formula & case & theory & remark & shortest bond from adsorbate Al to surface Ru [Å] \\
\hline
TMA/RuAl(110) (clean surface) & molecular adsorption, coverage 1.00 nm⁻² & vdW-DF2 & - & 2.66 \\
AlMe2(OiPr) adsorbed on bare Ru(0001) & molecular adsorption, coverage 0.99 nm⁻² & rev-vdW-DF2 & at best metastable, as a reacted form is lower in r2SCAN+rVV10 & 2.54 \\